gaseous RhH(CO)4 (name: tetracarbonylhydridorhodium) was studied in ωB97M-V//ωB97X-D3(BJ), where its GS spin multiplicity equals 1.
A Ga atom (bonded to 4 O; 3.40 Å from the defect) at an O vacancy (charge +2; the missing O was bonded to 1 In and 3 Zn; nearest metals In at 2.1 Å, Zn at 2.3 Å, Zn at 2.5 Å, Zn at 2.8 Å and Ga at 3.4 Å) in In-Ga-Zn oxide (amorphous, 1:1:2 metal atomic ratio) was studied in HSE06 on r2SCAN geometries (remark: such values missed their lab check; a learned potential made the glass), where its ⁷¹Ga QCC (C_Q) equals -9.6 MHz.
an isolated pair of neutral Mg and Pt atoms (lowest electronic state found, relative to the separate atoms) was studied in scalar-relativistic CCSD(T) (remark: not checked against measurements; lacks spin-orbit coupling, which matters here), where its pair interaction energy at an interatomic distance of 1.6 Å equals 5.866 eV, its pair interaction energy at an interatomic distance of 1.8 Å equals 0.726 eV and its pair interaction energy at an interatomic distance of 2 Å equals -1.391 eV.
In$_{Sb}$ in antimonselite (Sb$_2$Se$_3$) (4c site, 5-fold coordinated by selenium, average site–Se distance 2.84 Å) was studied in DD-RSH-CAM (remark: a charge may not be stable; a lower state may be missing), where its (0/2-) charge transition level above the VBM equals 1.18 eV and its (0/2-) charge transition level below the CBM equals 0.22 eV.
Li$_{Ta}$ in TaSi$_2$ (space group P6$_2$22, #180) (rich limits from the elemental reference phases or the onset of spontaneous vacancy formation, neglecting secondary compound phases) was studied in optB86b-vdW on r2SCAN geometries (remark: not checked against measurements), where its dissolution energy of Li from bulk Li (Ta-rich) equals 1.99 eV and its dissolution energy of Li from bulk Li (Si-rich) equals 0.63 eV.
CoSi (space group P2$_1$3, #198) was studied in RPBE on rescaled r2SCAN geometries (remark: not checked against measurements), where its area-normalized bulk ballistic conductance G$_{bal}$/A along [010] at room temperature equals 0.0754 ×10¹⁵ S/m².
Within vdW-DF2, Si(NCO)4 adsorbed on bare Cu(111) (coverage 1.14 per nm², intact) (remark: the same calculation in r2SCAN+rVV10 missed its lab check) is found to have an adsorption energy, defined as E(adsorbate/surface) − E(surface) − E(free adsorbate) of -0.54 eV.
Within PBE0-D3(BJ) on r2SCAN+rVV10 geometries, the reaction Si-H + H2O → Si-OH + H2 of one molecule with one Si-H bond in a-SiN:H with 20 at.% H (Si$_{44}$N$_{62}$H$_{26}$ model) (cleavage of one 1.48 Å bond chosen for a low-lying product, between an attacked Si bonded to 1 H and 3 N and a leaving H bonded to 1 Si) (remark: the glass is a bond-switching model) is found to have a calculated supercell bandgap at the Γ point prior to insertion of the molecule of 5.20 eV, a calculated E$_g$ (supercell, Γ, pre-reaction complex) of 5.20 eV, a calculated E$_g$(Γ) at the transition state of 5.20 eV and a calculated Γ-point band gap of the product supercell of 5.20 eV.